Calculated properties

Formula	Space group	Case	Functional	Lowest zone-center optical phonon frequency (negative if imaginary) [cm-1]
CaRuAs	P4/nmm	-	r2SCAN+D3(BJ)	139.1
AlNiO3	R3c	-	MACE-MPA-0 (machine-learned potential)	175.9
KMg4PAs2	P4/mmm	-	MACE-MPA-0 (machine-learned potential)	30.43
AuZn2Ge	P4/mmm	-	PET-OMAD-S (machine-learned potential)	65.07
Y2W	I4/mmm	at 2 GPa	DFT-HSE06	104.8
ScCr2Ge2	I4/mmm	-	DFT-HSE06	85.29
Nb2VW3	P4/mmm	-	DFT-PBEsol	71.82
Mn3Co5Pt2	P3m1	-	PET-OMat-S (machine-learned potential)	43.65
AgIn2Br7	R-3m	-	SevenNet-0 (machine-learned potential)	-73.08
Nb2RuIrO8	Imm2	-	MACE-MPA-0 (machine-learned potential)	86.12
Ti2Al2C3	C2/m	-	MACE-MPA-0 (machine-learned potential)	110.9
Co4PtNi5	C2/m	-	SevenNet-0 (machine-learned potential)	87.78
C3H5ClN2Se	P2_1/c	-	rVV10	21.53
InCuAl2O4	P-6m2	under uniaxial strain of -2.25% in the [11-20] direction	DFT-PBEsol	57.52
NaLiZnSe2	P3m1	-	SevenNet-0+D3(BJ) (machine-learned potential)	67.75
SrWF6	Fm-3m	-	PET-OMat-S (machine-learned potential)	23.59